Calculated properties

According to GGA-PBEsol, the (110) surface of sodium gold carbide (NaAuC₂) (P4/mmm) (13.1 Å slab) has a valence band maximum below the vacuum level of 5.44 eV.
At the r²SCAN level, the (110) surface of cesium sodium scandium hydride (Cs₂NaScH₆) (Fm-3m) (9.4 Å slab) shows a valence band maximum below the vacuum level of 5.15 eV.
According to LDA, the (100) surface of potassium cadmium chloride (K₂CdCl₄) (C2/m) (22.9 Å slab) has a valence band maximum below the vacuum level of 6.31 eV.
According to GGA-PBEsol, the (110) surface of NaBa2O6I (Fm-3m) (5.9 Å film) has a valence band maximum below the vacuum level of 5.49 eV.
According to HSE06, a neutral O monovacancy (VO) (next to 1 Ni and 2 Pt) in a sheet of platinum nickel oxide (Pt₃NiO₈) (simulation box of 36 atoms) has a valence band maximum below the vacuum level of 8.18 eV.
At the GAM level, the (11-20) surface of HfTiNi2Si2 (R3m) (7.9 Å film) shows a valence band maximum below the vacuum level of 4.00 eV.
According to HSE06, the (110) surface of potassium sodium antimonide (KNa₂Sb) (Fm-3m) (8.2 Å slab) has a valence band maximum below the vacuum level of 3.52 eV.
At the HSE06 level, the (001) surface of rubidium palladium hydride (Rb₂PdH₂) (I4/mmm) (19.0 Å slab) shows a valence band maximum below the vacuum level of 2.15 eV.
At the GGA-PBEsol level, the (100) surface of Mg₃SSe₂ (Immm) (7.6 Å slab) shows a valence band maximum below the vacuum level of 5.15 eV.
According to r2SCAN+rVV10+SOC, the (001) surface of TlAt (Fm-3m) (7.0 Å slab) has a valence band maximum below the vacuum level of 4.78 eV.
According to HSE06, the (11-20) surface of HgGeSe (P3m1) (3.9 Å slab) (remark: doubtful: this k-mesh is coarse for a metal) has a valence band maximum below the vacuum level of 5.22 eV.
At the r2SCAN+D3(BJ) level, the (010) surface of KGeF₂Cl (P2₁/m) (11.7 Å slab) shows a valence band maximum below the vacuum level of 6.32 eV.
At the HSE06 level, the (010) surface of copper bismuth sulfide (CuBiS₂) (Fdd2) (9.7 Å slab) (remark: doubtful: the cells may differ in a second way, such as a distortion that only some of them made, so their differences needn't come from the stated change) shows a valence band maximum below the vacuum level of 5.28 eV.
According to HSE06, the (001) surface of scandium silver selenide (ScAgSe₂) (P2₁2₁2₁) (6.5 Å slab) has a valence band maximum below the vacuum level of 6.72 eV.
According to HSE06, the (11-20) surface of zinc rhenium fluoride (ZnReF₆) (R-3) (5.2 Å slab) has a valence band maximum below the vacuum level of 7.26 eV.
At the LDA level, the (010) surface of zinc titanium oxide (ZnTiO₃) (P-1) (9.7 Å slab) shows a valence band maximum below the vacuum level of 7.29 eV.